When monolayer arsenene on Sb(0001) is calculated with r²SCAN+rVV10 with HSE06 band edges (remark: this method failed a lab check: a barrier's change between two contacts, against spectra), the n-type SBH is 0.558 eV and the p-type SBH is 1.547 eV.
We ran r²SCAN+rVV10 with HSE06 band edges on LaRh (010)/Si₃Ge (112) [diamond structure (110)] (remark: this method failed a lab check: a barrier's change between two metals on one substrate) and found that its n-type SBH is 0.45 eV and its p-type SBH is 0.37 eV.